First-principles data

| crystal | space group | theory | result |
|---|---|---|---|
| Sc₂Pd₉Pt | P4/mmm, no. 123 | r²SCAN | permittivity at 633 nm (ε1) 3.7; permittivity at 633 nm (ε2) 17 |
| TiV3O8 | P1 | HSE | calculated band gap 1.9 eV |
| Cs₂KRhH₆ | Fm3̄m, no. 225 | r²SCAN | highest NQR line (H) 0.056 MHz |
| ZrAgAuIn | F4̄3m, no. 216 | r²SCAN | wavelength (dip in reflectance) 650 nm; reflectance (dip in reflectance) 46 % |
| CsNaTl2Cl4 | Imma | r2SCAN+rVV10 | mean Bader basin volume (Cs) 35.9 Å³; mean Bader basin volume (Na) 10.9 Å³; mean Bader basin volume (Tl) 33.4 Å³; mean Bader basin volume (Cl) 36.2 Å³ |
| BaZnO₂ | P3₁21, no. 152 | r²SCAN | mean Bader charge (Ba) 1.54 e; mean Bader charge (Zn) 1.21 e; mean Bader charge (O) -1.38 e |
| RbZrP2Se7 | C2 | r2SCAN+rVV10 | net magnetic moment 0.0 μB per atom |
| Ca₂GaF₇ | Pnma, no. 62 | r²SCAN | volume 13 Å³ per atom |
| Y₂Zr₂S₇ | Imm2, no. 44 | r²SCAN | electron mass (along a) 0.37 m_e; electron mass (along c) 1.1 m_e; electron mass (along b) 1.6 m_e |
| Lu₂CoGe₂ | C2/m, no. 12 | r²SCAN | resistivity times mean free path along worst axis 41.8 ×10⁻¹⁶ Ω m² |
| NaSrCuS₂ | P2/c, no. 13 | r²SCAN | formation energy -1.4 eV per atom |
| ZrIr2Zn | P4/mmm | r²SCAN | interband ε2 (3 eV) 17; interband ε2 (5 eV) 15 |